First-principles data

We ran TASK on MgCdCl2 (P63/mmc) and found that its hole mass (harmonic mean over directions) is 0.318 m_e.

We ran GLLB-SC on InS (Pnnm, no. 58) (+1% uniaxial strain along [001]) and found that its hole mass (harmonic mean over directions) is 0.835 m_e.

We ran r2SCAN+D3(BJ) on CSe2 (P4_2/mnm, no. 136) (at 1.5 GPa) (remark: doubtful) and found that its hole mass (harmonic mean over directions) is 0.651 m_e.

We ran r2SCAN on Ag2TiS2Te (Cmc2_1, no. 36) and found that its hole mass (harmonic mean over directions) is 0.684 m_e.

We ran PBEsol on YScSe2O6F2 (Pm) (-0.8% biaxial strain in the (010) plane) and found that its hole mass (harmonic mean over directions) is 1.645 m_e, its energy relative to the unstrained cell is 1.128 meV/atom and its mean in-plane stress, positive in tension is -1.336 GPa.

We ran PBEsol on HgCd3Zn4Te8 (R3m, no. 160) (+1.2% shear strain between [0001] and [1-100]) and found that its hole mass (harmonic mean over directions) is 0.121 m_e, its energy relative to the unstrained cell is 0.233 meV/atom and its shear stress is 0.194 GPa.

We ran vdW-DF-cx on HfSn2S2Se4 (Cm, no. 8) (remark: doubtful) and found that its hole mass (harmonic mean over directions) is 0.456 m_e.

We ran r2SCAN+D3(BJ)-ATM on C3H6Cl6Si3 (P-1, no. 2) (at 1 GPa) and found that its hole mass (harmonic mean over directions) is 2.676 m_e.

When K2TaNbO6 (Imm2, no. 44) is calculated with mBEEF (remark: doubtful), the hole mass (harmonic mean over directions) is 1.568 m_e.

When YSO (Cm, no. 8) is calculated with r2SCAN, the hole mass (harmonic mean over directions) is 1.296 m_e.

When In2AlN3 (P3m1, no. 156) is calculated with r2SCAN, the hole mass (harmonic mean over directions) is 0.362 m_e.

When Cd2Hg2Se3S (Pm) is calculated with r2SCAN (remark: doubtful: the gap is so narrow that the bands may be inverted), the hole mass (harmonic mean over directions) is 0.075 m_e.

We ran HSE06+D3(BJ) on C12H10Cl2HgN2O4 (P-1, no. 2) (remark: doubtful) and found that its hole mass (harmonic mean over directions) is 2.030 m_e.

When C7H7ClO4 (P-1) (at 1 GPa) is calculated with LDA (remark: doubtful), the hole mass (harmonic mean over directions) is 4.013 m_e.

We ran PBEsol on orthorhombic ZnSiN2 (Pna2_1, no. 33) and found that its hole mass (harmonic mean over directions) is 1.185 m_e.

We ran r2SCAN+rVV10 on C28H22O2S4 (P2_1/c, no. 14) (at 0.5 GPa) and found that its hole mass (harmonic mean over directions) is 1.401 m_e.

We ran OFR2 on AsSeBr (P3m1, no. 156) and found that its hole mass (harmonic mean over directions) is 0.735 m_e and its median energy of the optical transitions is 3.316 eV.

When BaAgN (C2/c, no. 15) is calculated with PBEsol (remark: doubtful: the gap is so narrow that the bands may be inverted), the hole mass (harmonic mean over directions) is 0.586 m_e.

When Sc2Hg3Sb4 (P-43m, no. 215) (+1.2% uniaxial strain along [110]) is calculated with vdW-DF2, the hole mass (harmonic mean over directions) is 0.138 m_e.

We ran r2SCAN on CaPb2S3 (P-3m1, no. 164) and found that its hole mass (harmonic mean over directions) is 0.269 m_e, its shear modulus (Hill average) is 34.01 GPa, its Young's modulus (Hill average) is 85.59 GPa, its elastic constant C11 is 99.65 GPa and its elastic constant C12 is 31.79 GPa.

When MgCd5Se2Te4 (P3m1, no. 156) is calculated with GAM, the hole mass (harmonic mean over directions) is 0.208 m_e, the shear modulus (Hill average) is 12.74 GPa, the Young's modulus (Hill average) is 33.68 GPa, the elastic constant C11 is 49.39 GPa and the elastic constant C12 is 24.85 GPa.

We ran PBEsol on Ca2Ti2SnO8 (C2/m, no. 12) (-1.5% uniaxial strain along [001]) (remark: doubtful) and found that its hole mass (harmonic mean over directions) is 2.443 m_e.

We ran r2SCAN on SrO2 (Pnma, no. 62) and found that its hole mass (harmonic mean over directions) is 1.655 m_e.

When Ba2ZrGeO6 (P4/mmm, no. 123) is calculated with PBEsol, the hole mass (harmonic mean over directions) is 1.384 m_e and the median energy of the optical transitions is 8.585 eV.

We ran HSEsol on In2O3 (Cmc21) (+3% biaxial strain in the (001) plane) (remark: doubtful) and found that its hole mass (harmonic mean over directions) is 2.893 m_e.

When Mg2GeSiN4 (I-42m) is calculated with PBEsol, the hole mass (harmonic mean over directions) is 1.393 m_e.

When Y2GaAlN4 (C2/m, no. 12) (-1% uniaxial strain along [010]) is calculated with r2SCAN, the hole mass (harmonic mean over directions) is 0.556 m_e, the energy relative to the unstrained cell is 0.594 meV/atom and the uniaxial stress, positive in tension is -1.511 GPa.

When ordered Hg0.2Zn0.8Te (R3m, no. 160) (+1% uniaxial strain along [0001]) is calculated with PBEsol, the hole mass (harmonic mean over directions) is 0.142 m_e, the energy relative to the unstrained cell is 0.631 meV/atom and the uniaxial stress, positive in tension is 0.733 GPa.

When C5H5FBrN (P2_1/m, no. 11) (at 1.5 GPa) is calculated with r2SCAN+D4 (remark: doubtful), the hole mass (harmonic mean over directions) is 1.976 m_e.

When C7H6N4Se (P-1, no. 2) is calculated with TASK (remark: doubtful), the hole mass (harmonic mean over directions) is 2.453 m_e.

We ran r2SCAN on C6H2Cl2O4 (P2_1/c, no. 14) (at 3 GPa) and found that its hole mass (harmonic mean over directions) is 2.314 m_e.

We ran TM on HfAl2F8 (C2/m, no. 12) (+2% biaxial strain in the (010) plane) and found that its hole mass (harmonic mean over directions) is 1.908 m_e.